We ran r²SCAN on a Zn atom (bonded to 4 O; 3.53 Å from the defect) at an O vacancy holding one H (charge +1; as H on metal; the missing O was bonded to 1 Ga and 2 Zn; nearest metals Ga at 1.8 Å, Zn at 1.9 Å, Zn at 2.6 Å, Zn at 3.4 Å and Ga at 3.4 Å) in a-Ga-Zn-O (cation ratio Ga:Zn = 1:2) (remark: such values missed their lab check; a learned potential made the glass) and found that its nuclear quadrupole coupling constant C_Q of ⁶⁷Zn is 17.4 MHz and its electric field gradient asymmetry parameter is 0.64.
When a Zn atom (bonded to 4 O at 1.98 to 2.01 Å) in amorphous InGaZnO_x (In/Ga/Zn molar ratio 1/3/6) (non-defective cell, melt-quench realization 6) is calculated with r²SCAN with semicore states (remark: such values missed their lab check; a learned potential made the glass), the nuclear quadrupole coupling constant C_Q of ⁶⁷Zn is 35.6 MHz.
We ran LAK on r²SCAN geometries on a Zn atom (bonded to 4 O; 3.50 Å from the defect) at an O vacancy with one H 3.5 Å away (charge -1; as H on metal; the missing O was bonded to 1 In and 3 Zn; the metals nearest to the vacant site are Zn at 1.5 Å, Zn at 2.0 Å, Zn at 2.1 Å, In at 2.1 Å and In at 3.5 Å) in amorphous In-Zn oxide (In:Zn = 1:3) (remark: such values missed their lab check; a learned potential made the glass; it may ionize in a larger cell; metals trap two of the electrons, and in HSE06 such forms are almost never as stable as charge +1) and found that its nuclear quadrupole coupling constant C_Q of ⁶⁷Zn is 28.3 MHz.
We ran r²SCAN with semicore states on a Zn atom (bonded to 4 O at 1.91 to 2.11 Å) (the lower in coupling of 2 such) in a-Ga-Zn-O (cation ratio Ga:Zn = 1:1) (non-defective cell, melt-quench realization 7) (remark: such values missed their lab check; a learned potential made the glass) and found that its nuclear quadrupole coupling constant C_Q of ⁶⁷Zn is 21.1 MHz.
When a Zn atom (neighbours O at 1.93, 1.97, 1.98 and 2.13 Å; nearest metal Zn at 2.78 Å; 2.7 Å from the defect) at interstitial H (charge +1; as a hydroxyl; nearest metals Zn at 2.5 Å, Zn at 2.5 Å, Zn at 2.7 Å, Zn at 2.7 Å and In at 2.8 Å) in amorphous In-Zn oxide (In:Zn = 1:2) is calculated with r²SCAN (remark: such values missed their lab check; a learned potential made the glass), the nuclear quadrupole coupling constant C_Q of ⁶⁷Zn is 22.7 MHz and the electric field gradient asymmetry parameter is 0.63.
We ran HSE06 on r²SCAN geometries on a Zn atom (neighbours O at 1.92, 1.96 and 1.97 Å; H at 1.64 Å; nearest metal Zn at 2.71 Å; 1.64 Å from the defect) at interstitial H (charge -1; as H on metal; nearest metals Zn at 1.6 Å, In at 1.9 Å, Zn at 2.2 Å, In at 3.2 Å and In at 3.2 Å) in amorphous In-Zn oxide (In:Zn = 1:1) (remark: such values missed their lab check; a learned potential made the glass; usually not the lowest form at this charge) and found that its nuclear quadrupole coupling constant C_Q of ⁶⁷Zn is -10.1 MHz and its electric field gradient asymmetry parameter is 0.72.
When a Zn atom (bonded to 4 O; 2.47 Å from the defect) at interstitial H (charge +1; as a hydroxyl; nearest metals Zn at 2.3 Å, Zn at 2.5 Å, Zn at 2.5 Å, Zn at 2.6 Å and Ga at 2.8 Å) in amorphous InGaZnO_x (In/Ga/Zn molar ratio 2/1/3) is calculated with LAK on r²SCAN geometries (remark: such values missed their lab check; a learned potential made the glass), the nuclear quadrupole coupling constant C_Q of ⁶⁷Zn is -25.3 MHz.
We ran LAK on r²SCAN geometries on a Zn atom (bonded to 6 O at 2.01 to 2.44 Å) in amorphous InGaZnO_x (In/Ga/Zn molar ratio 5/1/6) (non-defective cell, melt-quench realization 7) (remark: such values missed their lab check; a learned potential made the glass) and found that its nuclear quadrupole coupling constant C_Q of ⁶⁷Zn is -21.9 MHz.
We ran r²SCAN on a Zn atom (bonded to 4 O; 3.37 Å from the defect) at an O vacancy holding one H (charge -1; as H on metal; the missing O was bonded to 4 Zn; nearest metals Zn at 1.6 Å, Zn at 1.8 Å, Zn at 1.8 Å, Zn at 2.5 Å and Zn at 3.4 Å) in a-Ga-Zn-O (cation ratio Ga:Zn = 1:5) (remark: such values missed their lab check; a learned potential made the glass; metals trap two of the electrons, and in HSE06 such forms are almost never as stable as charge +1) and found that its nuclear quadrupole coupling constant C_Q of ⁶⁷Zn is 29.0 MHz and its electric field gradient asymmetry parameter is 0.69.
We ran r²SCAN on a Zn atom (bonded to 4 O; 3.31 Å from the defect) at an O vacancy (charge +2; the missing O was bonded to 4 Zn; nearest metals Zn at 1.7 Å, Zn at 2.4 Å, Zn at 2.7 Å, Zn at 2.9 Å and In at 3.1 Å) in a-In-Zn-O (cation ratio In:Zn = 1:5) (remark: such values missed their lab check; a learned potential made the glass; includes a lasting rearrangement of the glass) and found that its nuclear quadrupole coupling constant C_Q of ⁶⁷Zn is -23.0 MHz and its electric field gradient asymmetry parameter is 0.83.
We ran LAK on r²SCAN geometries on a Zn atom (bonded to 4 O; 3.21 Å from the defect) at interstitial H (charge -1; as a hydroxyl; nearest metals Ga at 2.3 Å, Ga at 2.4 Å, Ga at 2.4 Å, Zn at 2.7 Å and Ga at 3.1 Å) in a-Ga-Zn-O (cation ratio Ga:Zn = 5:1) (remark: such values missed their lab check; a learned potential made the glass; metals trap two of the electrons; includes a lasting rearrangement of the glass) and found that its nuclear quadrupole coupling constant C_Q of ⁶⁷Zn is -20.6 MHz.
When a Zn atom (bonded to 4 O; to 3 O without the defect; 3.04 Å from the defect) at an O vacancy with one H 3.0 Å away (charge -1; as H on metal; the missing O was bonded to 1 In, 1 Ga and 1 Zn; the metals nearest to the vacant site are Zn at 1.6 Å, In at 2.0 Å, Ga at 2.5 Å, Zn at 3.1 Å and Zn at 3.5 Å) in a-InGaZnO<sub>4</sub> model prepared by cooling at 270 K/ps is calculated with LAK on r²SCAN geometries (remark: such values missed their lab check; a learned potential made the glass; it may ionize in a larger cell; metals trap two of the electrons, and in HSE06 such forms are almost never as stable as charge +1; includes a lasting rearrangement of the glass), the nuclear quadrupole coupling constant C_Q of ⁶⁷Zn is 15.6 MHz.
We ran r²SCAN on a Zn atom (bonded to 4 O; 3.22 Å from the defect) at interstitial H (charge -1; as a hydroxyl; nearest metals Ga at 2.5 Å, Ga at 2.5 Å, Ga at 2.6 Å, Ga at 3.0 Å and Ga at 3.1 Å) in a-Ga-Zn-O (cation ratio Ga:Zn = 2:1) (remark: such values missed their lab check; a learned potential made the glass; metals trap two of the electrons; includes a lasting rearrangement of the glass) and found that its nuclear quadrupole coupling constant C_Q of ⁶⁷Zn is -27.4 MHz and its electric field gradient asymmetry parameter is 0.68.
We ran HSE06 on r²SCAN geometries on a Zn atom (bonded to 4 O; 2.90 Å from the defect) at interstitial H (charge -1; as a hydroxyl; nearest metals In at 2.6 Å, In at 2.6 Å, In at 2.7 Å, Zn at 2.9 Å and In at 2.9 Å) in a-In-Zn-O (cation ratio In:Zn = 5:1) (remark: such values missed their lab check; a learned potential made the glass; it may ionize in a larger cell; metals trap two of the electrons, and in HSE06 such forms are almost never as stable as charge +1; includes a lasting rearrangement of the glass) and found that its nuclear quadrupole coupling constant C_Q of ⁶⁷Zn is 20.0 MHz.
We ran LAK on r²SCAN geometries on a Zn atom (bonded to 5 O at 1.95 to 2.34 Å) in amorphous In-Ga-Zn oxide (In:Ga:Zn = 3:1:1) (defect-free, quenched sample 6) (remark: such values missed their lab check; a learned potential made the glass) and found that its nuclear quadrupole coupling constant C_Q of ⁶⁷Zn is 22.3 MHz.
When a Zn atom (bonded to 5 O at 1.98 to 2.16 Å) in amorphous InGaZnO_x (In/Ga/Zn molar ratio 1/2/1) (non-defective cell, melt-quench realization 5) is calculated with LAK on r²SCAN geometries (remark: such values missed their lab check; a learned potential made the glass), the nuclear quadrupole coupling constant C_Q of ⁶⁷Zn is -13.4 MHz.
When a Zn atom (bonded to 4 O; 3.97 Å from the defect) at an O vacancy holding one H (charge -1; as H on metal; the missing O was bonded to 1 In, 2 Ga and 1 Zn; nearest metals Zn at 1.6 Å, Ga at 2.0 Å, Ga at 2.1 Å, In at 2.5 Å and Ga at 2.9 Å) in amorphous InGaZnO_x (In/Ga/Zn molar ratio 2/3/1) is calculated with r²SCAN (remark: such values missed their lab check; a learned potential made the glass; it may ionize in a larger cell; metals trap two of the electrons, and in HSE06 such forms are almost never as stable as charge +1), the nuclear quadrupole coupling constant C_Q of ⁶⁷Zn is 25.5 MHz and the electric field gradient asymmetry parameter is 0.38.
We ran HSE06 on r²SCAN geometries on a Zn atom (neighbours O at 2.03, 2.07, 2.19 and 2.21 Å; H at 1.65 Å; nearest metal Zn at 3.07 Å; 1.65 Å from the defect) at two interstitial H from a split H2 (charge 0; as one H on metal and a hydroxyl; the metals nearest to either H are Zn at 1.6 Å, Zn at 2.4 Å, In at 2.5 Å, Zn at 2.6 Å and In at 2.7 Å) in a-In-Zn-O (cation ratio In:Zn = 2:1) (remark: such values missed their lab check; a learned potential made the glass) and found that its nuclear quadrupole coupling constant C_Q of ⁶⁷Zn is 15.6 MHz and its electric field gradient asymmetry parameter is 0.82.
When a Zn atom (with a share of the trapped electrons; neighbours O at 2.04, 2.05 and 2.11 Å; nearest metal Zn at 2.58 Å; 1.67 Å from the defect) at an O vacancy (charge 0; the missing O was bonded to 3 Zn; nearest metals Zn at 1.6 Å, Zn at 1.7 Å, Zn at 2.1 Å, Zn at 3.0 Å and Zn at 3.0 Å) in amorphous InGaZnO_x (In/Ga/Zn molar ratio 1/1/4) is calculated with r²SCAN (remark: such values missed their lab check; a learned potential made the glass), the nuclear quadrupole coupling constant C_Q of ⁶⁷Zn is -9.7 MHz and the electric field gradient asymmetry parameter is 0.34.
When a Zn atom (bonded to 4 O at 1.94 to 2.05 Å) in amorphous InGaZnO_x (In/Ga/Zn molar ratio 4/1/1) (non-defective cell, melt-quench realization 7) is calculated with LAK on r²SCAN geometries (remark: such values missed their lab check; a learned potential made the glass), the nuclear quadrupole coupling constant C_Q of ⁶⁷Zn is 15.6 MHz.
We ran LAK on r²SCAN geometries on a Zn atom (bonded to 5 O; 3.41 Å from the defect) at interstitial H (charge +1; as a hydroxyl; nearest metals Ga at 2.5 Å, In at 2.6 Å, In at 2.6 Å, In at 2.9 Å and In at 3.1 Å) in amorphous InGaZnO_x (In/Ga/Zn molar ratio 5/1/3) (remark: such values missed their lab check; a learned potential made the glass) and found that its nuclear quadrupole coupling constant C_Q of ⁶⁷Zn is -14.0 MHz.
We ran HSE06 on r²SCAN geometries on a Zn atom (bonded to 6 O; 3.86 Å from the defect) at an O vacancy (charge 0; the missing O was bonded to 3 In; nearest metals In at 1.9 Å, In at 1.9 Å, In at 2.3 Å, Zn at 3.5 Å and Zn at 3.5 Å) in amorphous InGaZnO_x (In/Ga/Zn molar ratio 3/1/2) (remark: such values missed their lab check; a learned potential made the glass) and found that its nuclear quadrupole coupling constant C_Q of ⁶⁷Zn is 14.9 MHz.